Calculated properties

crystal & symmetry & system & method & result \\
\hline
Au$_{3}$Ag$_{2}$In$_{4}$ & P3m1, no. 156 & - & rMS-RPBEl & average DOS within approximately ±0.4 eV of the Fermi level 0.352 states/eV per atom \\
HfZrTaTe$_{2}$Se$_{4}$ & Cm, no. 8 & - & r²SCAN+rVV10 & average DOS within approximately ±0.4 eV of the Fermi level 0.396 states/eV per atom; E$_{mix}$ (ref. HfZrTaTe$_{6}$ and HfZrTaSe$_{6}$, both Cm) 15.83 meV atom⁻¹ \\
Sc$_{2}$TiB$_{6}$ & P-31m, no. 162 & Hf incorporated on the Sc sublattice, 1/12 substitution & r²SCAN+SOC & average DOS within approximately ±0.4 eV of the Fermi level 0.246 states/eV per atom \\
Hf$_{5}$NiSb$_{3}$ & P6$_{3}$/mcm, no. 193 & neutral N at an interstitial site, 36-site supercell & r2SCAN & average DOS within approximately ±0.4 eV of the Fermi level 0.535 states/eV per atom \\